Calculated properties

aqueous cleavage of the Si-O bond of Si(OH)F2-OH by F⁻ with NH4⁺, extra explicit H2O: 3, etchant: 1 mol/L, preassociated, mechanism: associative by ωB97M-V/SMD//B3LYP-D4 (remark: this method missed its lab check) -> gas-phase electronic contribution to the activation free energy at 25 °C 50.5 kJ/mol, implicit solvation contribution to the free energy barrier at 25 °C 20.5 kJ/mol, ZPE correction to the activation free energy at 25 °C -15.3 kJ/mol, thermal enthalpy correction to ΔG‡ (excluding ZPE) at 25 °C -0.1 kJ/mol, activation entropy term −TΔS‡ at 25 °C -0.1 kJ/mol
aqueous cleavage of the Si-O bond of Si(OH)3-OH by water (helped by H2PO4⁻), 3 additional explicit H₂O, etchant at 1 mol L⁻¹, associative reaction path by ωB97M-V/SMD//B3LYP-D4 (remark: this method missed its lab check) -> gas-phase electronic contribution to the activation free energy at 25 °C -66.4 kJ/mol, implicit solvation contribution to the free energy barrier at 25 °C 65.7 kJ/mol, ZPE correction to the activation free energy at 25 °C 5.4 kJ/mol, thermal enthalpy correction to ΔG‡ (excluding ZPE) at 25 °C -3.9 kJ/mol, activation entropy term −TΔS‡ at 25 °C 58.6 kJ/mol
aqueous oxidation of the Si-Sb bond of SiH2(OH)-SbH2 (a cluster model of antimony-doped silicon) by HO2⁻, stepwise oxidative pathway, 1 M etchant, 3 added explicit waters by ωB97M-V/SMD//B3LYP-D4 (remark: this method missed its lab check) -> gas-phase electronic contribution to the activation free energy at 25 °C 71.3 kJ/mol, implicit solvation contribution to the free energy barrier at 25 °C -22.3 kJ/mol, ZPE correction to the activation free energy at 25 °C -0.3 kJ/mol, thermal enthalpy correction to ΔG‡ (excluding ZPE) at 25 °C -1.9 kJ/mol, activation entropy term −TΔS‡ at 25 °C 6.6 kJ/mol
aqueous OH⁻ attack on the Sn-O bond joining Sn(OH)₃ and OSn(OH)₂CH₃ in a tin-oxo resist cluster model, 3 additional explicit water molecules, 1 M etchant, hydrolysis by ωB97M-V/SMD//B3LYP-D4 (remark: this method missed its lab check; the metal has fewer neighbors than in many solids, so may react far more easily than its film; the metal may hold too few waters; ωB97M-V's barriers on metals are below measured ones; forms with a further bridge, which can be much lower, were left out) -> gas-phase electronic contribution to the activation free energy at 25 °C 83.9 kJ/mol, implicit solvation contribution to the free energy barrier at 25 °C -51.3 kJ/mol, ZPE correction to the activation free energy at 25 °C 0.3 kJ/mol, activation entropy term −TΔS‡ at 25 °C 5.6 kJ/mol
the aqueous cleavage of the Si-O bond of SiF3-OSiH3 (a cluster model of SiO2) by NH3, 3 further explicit waters, etchant at 1 mol/L, associative path by ωB97M-V/SMD//B3LYP-D4 (remark: this method missed its lab check; another of the molecules may react from a side branch more easily) -> gas-phase electronic contribution to the activation free energy at 25 °C 45.8 kJ/mol, implicit solvation contribution to the free energy barrier at 25 °C -5.2 kJ/mol, ZPE correction to the activation free energy at 25 °C -3.4 kJ/mol, thermal enthalpy correction to ΔG‡ (excluding ZPE) at 25 °C 0.4 kJ/mol, activation entropy term −TΔS‡ at 25 °C -2.5 kJ/mol
F⁻-induced Si–O bond scission in the SiO₂ model cluster Si(OH)₂F-OSiH₃ in water, 4 additional explicit H₂O, etchant at 1 mol L⁻¹, associative reaction path by ωB97M-V/SMD//B3LYP-D4 (remark: this method missed its lab check) -> gas-phase electronic contribution to the activation free energy at 25 °C 76.2 kJ/mol, implicit solvation contribution to the free energy barrier at 25 °C -6.2 kJ/mol, ZPE correction to the activation free energy at 25 °C -8.7 kJ/mol, thermal enthalpy correction to ΔG‡ (excluding ZPE) at 25 °C -1.3 kJ/mol, activation entropy term −TΔS‡ at 25 °C 2.1 kJ/mol
aqueous-phase F⁻ plus NH₄⁺ step cleaving the Ge-Ge bond of GeH(GeH₃)(OH)-GeH₃ (cluster representation of germanium), direct mechanism with no adduct intermediate, 3 additional explicit waters, preformed etchant complex at 1 mol/L by ωB97M-V/SMD//B3LYP-D4 (remark: this method missed its lab check; ωB97M-V's barriers for Ge and SiGe are far above those from measured etch rates) -> gas-phase electronic contribution to the activation free energy at 25 °C 65.8 kJ/mol, implicit solvation contribution to the free energy barrier at 25 °C 12.2 kJ/mol, ZPE correction to the activation free energy at 25 °C -8.3 kJ/mol, thermal enthalpy correction to ΔG‡ (excluding ZPE) at 25 °C 0.5 kJ/mol, activation entropy term −TΔS‡ at 25 °C 53.7 kJ/mol
HF₂⁻ attack on a SiH₂(GeH₃)-GeH₃ cluster representing SiGe with Si–Ge bond rupture in aqueous medium, microsolvated with 1 extra H2O, 1 mol·L⁻¹ etchant, associative (via adduct) by ωB97M-V/SMD//B3LYP-D4 (remark: this method missed its lab check; a lower path may exist; with so few waters the barrier may be far off; ωB97M-V's barriers for Ge and SiGe are far above those from measured etch rates) -> gas-phase electronic contribution to the activation free energy at 25 °C 11.2 kJ/mol, implicit solvation contribution to the free energy barrier at 25 °C 52.9 kJ/mol, ZPE correction to the activation free energy at 25 °C -13.2 kJ/mol, thermal enthalpy correction to ΔG‡ (excluding ZPE) at 25 °C 1.8 kJ/mol, activation entropy term −TΔS‡ at 25 °C 44.0 kJ/mol
HF₂⁻ attack on a MoO₂(OH)-OMoO₂OH cluster representing MoO₃ with Mo–O bond rupture in aqueous medium, 4 added explicit waters, c(etchant) = 1 mol/L, via initial addition of the new group to the metal by ωB97M-V/SMD//B3LYP-D4 (remark: this method missed its lab check; the metal has fewer neighbors than in many solids, so may react far more easily than its film; the metal may hold too few waters; ωB97M-V's barriers on metals are below measured ones; forms with a further bridge, which can be much lower, were left out) -> gas-phase electronic contribution to the activation free energy at 25 °C 8.0 kJ/mol, implicit solvation contribution to the free energy barrier at 25 °C 23.9 kJ/mol, ZPE correction to the activation free energy at 25 °C -3.8 kJ/mol, thermal enthalpy correction to ΔG‡ (excluding ZPE) at 25 °C -0.9 kJ/mol, activation entropy term −TΔS‡ at 25 °C -0.3 kJ/mol
the aqueous cleavage of the Ti-O bond of Ti(OH)3-OTi(OH)3 (a cluster model of TiO2) by OH⁻, no further explicit waters, etchant at 1 mol/L, hydrolysis by ωB97M-V/SMD//B3LYP-D4 (remark: this method missed its lab check; the metal has fewer neighbors than in many solids, so may react far more easily than its film; the metal may hold too few waters; with so few waters the barrier may be far off; ωB97M-V's barriers on metals are below measured ones; forms with a further bridge, which can be much lower, were left out) -> gas-phase electronic contribution to the activation free energy at 25 °C 46.9 kJ/mol, implicit solvation contribution to the free energy barrier at 25 °C -9.8 kJ/mol, ZPE correction to the activation free energy at 25 °C -6.7 kJ/mol, thermal enthalpy correction to ΔG‡ (excluding ZPE) at 25 °C -0.4 kJ/mol, activation entropy term −TΔS‡ at 25 °C 1.2 kJ/mol
wet-etch reaction in which HF in water breaks the Si-Si bond of silicon modeled as a SiH(SiH₃)₂-SiH₃ cluster, microsolvated with 1 extra H2O, 1 mol·L⁻¹ etchant, associative (via adduct) by ωB97M-V/SMD//B3LYP-D4 (remark: this method missed its lab check) -> gas-phase electronic contribution to the activation free energy at 25 °C 202.9 kJ/mol, implicit solvation contribution to the free energy barrier at 25 °C -94.0 kJ/mol, ZPE correction to the activation free energy at 25 °C 6.8 kJ/mol, thermal enthalpy correction to ΔG‡ (excluding ZPE) at 25 °C 0.0 kJ/mol, activation entropy term −TΔS‡ at 25 °C 43.8 kJ/mol
NH₂O⁻ attack on the germanium model cluster GeH(GeH₃)₂-H in water with cleavage of the Ge–H bond, 3 additional explicit H₂O, etchant at 1 mol L⁻¹, associative reaction path by ωB97M-V/SMD//B3LYP-D4 (remark: this method missed its lab check; ωB97M-V's barriers for Ge and SiGe are far above those from measured etch rates) -> gas-phase electronic contribution to the activation free energy at 25 °C 37.8 kJ/mol, implicit solvation contribution to the free energy barrier at 25 °C 39.4 kJ/mol, ZPE correction to the activation free energy at 25 °C -7.1 kJ/mol, thermal enthalpy correction to ΔG‡ (excluding ZPE) at 25 °C 2.1 kJ/mol, activation entropy term −TΔS‡ at 25 °C 49.0 kJ/mol